Computed values

compound	system	theory	remark	result
gas-phase reaction Si(CH3)3(NHSi(CH3)3) + SiH(OSiH3)3 → Si(CH3)3(Si(OSiH3)3) + Si(CH3)3(NH2)	second reactant: a molecular model of a hydride; surface modeled: silica	PW6B95-D3(BJ)//ωB97X-D3(BJ)	not checked against measurements	reaction enthalpy at 298 K 81.1 kJ/mol
gas-phase reaction BiH2(NHMe) → BiH3 + HN=CH2	-	PBE0-D3(BJ)	not checked against measurements	reaction enthalpy at 298 K 87.6 kJ/mol; reaction entropy at 298 K and 1 bar 143 J/(mol K)
gas-phase reaction Ba(iPr-amd)2 + H2O → Ba(OH)(iPr-amd) + HiPr-amd	iPr-amd: N,N'-diisopropylacetamidinato	ωB97M-V//PBE0-D3(BJ)	not checked against measurements	reaction enthalpy at 298 K 23.7 kJ/mol; Gibbs energy of reaction at 298 K and 1 bar -1 kJ/mol; Gibbs energy of reaction at 500 K and 1 bar -19 kJ/mol; Gibbs energy of reaction at 700 K and 1 bar -38 kJ/mol
gas-phase reaction SiHMe(OEt)2 + HF → SiHMeF(OEt) + EtOH	-	ωB97M(2)//PBE0-D3(BJ)	not checked against measurements	reaction enthalpy at 298 K -40.6 kJ/mol
gas-phase formation of Mo(SiH₃)Cl₄ and SiH₃Cl from MoCl₅ and Si₂H₆ by silylation	-	PW6B95-D3(BJ)//ωB97X-D3(BJ)	not checked against measurements	reaction enthalpy at 298 K -55.6 kJ/mol
the gas-phase abstraction SiHCl3 + O → SiCl3 + OH	-	ωB97M-V//ωB97X-D3(BJ)	-	reaction enthalpy at 298 K -41.5 kJ/mol; Gibbs energy of reaction at 100 °C and 1 bar -52.0 kJ/mol; Gibbs energy of reaction at 200 °C and 1 bar -54.9 kJ/mol; Gibbs energy of reaction at 300 °C and 1 bar -57.7 kJ/mol; Gibbs energy of reaction at 400 °C and 1 bar -60.4 kJ/mol
the gas-phase reaction Ir(EtCp)(C2H4)2 + NH3 → Ir(NH2)(C2H4)2 + EtCpH	-	ωB97M-V//PBE0-D3(BJ)	not checked against measurements	reaction enthalpy at 298 K 232.6 kJ/mol; Gibbs energy of reaction at 298 K and 1 bar 219 kJ/mol; Gibbs energy of reaction at 500 K and 1 bar 210 kJ/mol; Gibbs energy of reaction at 700 K and 1 bar 200 kJ/mol
gas-phase reaction AlEt2Cl + H2O → AlEtCl(OH) + C2H6	-	PBE0-D3(BJ)	not checked against measurements	reaction enthalpy at 298 K -138.8 kJ/mol; reaction entropy at 298 K and 1 bar 0 J/(mol K)
gas-phase reaction SiH3(iBu) → SiH4 + Me2C=CH2	-	PBE0-D3(BJ)	not checked against measurements	reaction enthalpy at 298 K 111.5 kJ/mol; reaction entropy at 298 K and 1 bar 136 J/(mol K)
gas-phase reaction Zn(C2H5)(acac) → Zn(acac) + C2H5	acac: acetylacetonate	ωB97M(2)//PBE0-D3(BJ)	not checked against measurements	reaction enthalpy at 298 K 288.0 kJ/mol
gas-phase reaction CH3CH2OH → C2H4 + H2O	-	rev-vdW-DF2//PBE0-D3(BJ)	not checked against measurements	reaction enthalpy at 298 K 53.1 kJ/mol
the gas-phase oxidative addition Ir(EtCp) + H2 → IrH2(EtCp)	-	PBE0-D3(BJ)//ωB97X-D3(BJ)	the same calculation in ωB97M-V missed its lab check on transition metals' reaction enthalpies; strong spin-orbit coupling is left out	reaction enthalpy at 298 K -263.8 kJ/mol
gas-phase reaction Sc(Me-amd)Cp2 → Sc(CH3NC(CH2)NCH3)Cp + CpH	Me-amd: N,N'-dimethylacetamidinate	RPBE//PBE0-D3(BJ)	not checked against measurements	reaction enthalpy at 298 K 214.9 kJ/mol
gas-phase formation of Al(SiH₃)(CH₃)Cl and CH₄ from Al(CH₃)₂Cl and SiH₄ by silylation	-	PW6B95-D3(BJ)//ωB97X-D3(BJ)	not checked against measurements	reaction enthalpy at 298 K -4.0 kJ/mol
gas-phase reaction CH3CH2OH + Si(CH3)(OSiH3)3 → CH4 + Si(OSiH3)3(OCH2CH3)	second reactant: a molecular model of a methyl; surface modeled: a low-k organosilicate	PW6B95-D3(BJ)//ωB97X-D3(BJ)	not checked against measurements	reaction enthalpy at 298 K -112.3 kJ/mol
gas-phase abstraction Pt(MeCp)(CH3)3 + CH3 → Pt(cyclo[C(CH2)CHCHCHCH])(CH3)3 + CH4	-	PBE0-D3(BJ)//ωB97X-D3(BJ)	the same calculation in ωB97M-V missed its lab check on transition metals' reaction enthalpies	reaction enthalpy at 298 K -56.4 kJ/mol
gas-phase reaction Nb(OMe)5 + NH3 → Nb(NH2)(OMe)4 + MeOH	-	ωB97M-V//PBE0-D3(BJ)	not checked against measurements	reaction enthalpy at 298 K 47.1 kJ/mol; Gibbs energy of reaction at 298 K and 1 bar 43 kJ/mol; Gibbs energy of reaction at 500 K and 1 bar 40 kJ/mol; Gibbs energy of reaction at 700 K and 1 bar 36 kJ/mol
the gas-phase reaction MoO2(acac)2 → MoO2(acac) + acac	acac: acetylacetonate	ωB97M(2)//PBE0-D3(BJ)	not checked against measurements	reaction enthalpy at 298 K 325.8 kJ/mol
gas-phase reaction SbEt3 + NH3 → SbEt2(NH2) + C2H6	-	ωB97M(2)//PBE0-D3(BJ)	not checked against measurements	reaction enthalpy at 298 K -16.4 kJ/mol
vapor-phase conversion of MoO₂Cl₂ and Al(C₂H₅)₃ into MoO₂(C₂H₅)Cl and Al(C₂H₅)₂Cl by exchange of ligands	-	ωB97M-V//ωB97X-D3(BJ)	not checked against measurements	reaction enthalpy at 298 K -69.9 kJ/mol; Gibbs energy of reaction at 100 °C and 1 bar -74.8 kJ/mol; Gibbs energy of reaction at 200 °C and 1 bar -76.2 kJ/mol; Gibbs energy of reaction at 300 °C and 1 bar -77.7 kJ/mol; Gibbs energy of reaction at 400 °C and 1 bar -79.2 kJ/mol
gas-phase ligand exchange Ti(N(CH3)2)4 + Si2H6 → TiH(N(CH3)2)3 + CH3N(CH3)SiH2SiH3	-	PW6B95-D3(BJ)//ωB97X-D3(BJ)	not checked against measurements	reaction enthalpy at 298 K 54.7 kJ/mol
gas-phase reaction CH3C(O)OH + SiCl(OSiH3)3 → HCl + Si(OSiH3)3(OC(O)(CH3))	second reactant: a molecular model of a chloride; surface modeled: silica	ωB97M-V//ωB97X-D3(BJ)	not checked against measurements	reaction enthalpy at 298 K -17.2 kJ/mol; Gibbs energy of reaction at 100 °C and 1 bar 3.3 kJ/mol; Gibbs energy of reaction at 200 °C and 1 bar 7.9 kJ/mol; Gibbs energy of reaction at 300 °C and 1 bar 12.3 kJ/mol; Gibbs energy of reaction at 400 °C and 1 bar 16.5 kJ/mol
gas-phase reaction Hf(OEt)4 + HF → HfF(OEt)3 + EtOH	-	r2SCAN-D4//PBE0-D3(BJ)	not checked against measurements	reaction enthalpy at 298 K -50.6 kJ/mol
the gas-phase reaction Al(CH2CHCH2)(N(CH3)2)2 → Al(N(CH3)2) + CH3N(CH3)CH2CHCH2	-	PBE0-D3(BJ)	not checked against measurements	reaction enthalpy at 298 K 212.3 kJ/mol; reaction entropy at 298 K and 1 bar 156 J/(mol K)